Simulation summary

Crystal  Symmetry  System  Method  Remark  Average phonon-defect scattering rate at 0.5 THz due to the mass difference only [ns⁻¹]  Average phonon-defect scattering rate at 1 THz due to the mass difference only [ns⁻¹]  Average phonon-defect scattering rate at 1.5 THz due to the mass difference only [ns⁻¹]  Average phonon-defect scattering rate at 2 THz due to the mass difference only [ns⁻¹]
cubic AsIn  F-43m  Ge_In, charge +1, defect conc. 1E20 cm-3, w/o free-carrier scattering  HSE06 (partly with r²SCAN force constants) + T-matrix and Boltzmann transport  the same calculation in r2SCAN missed its lab check on dopants that give free carriers  0.0075  0.18  2.3  11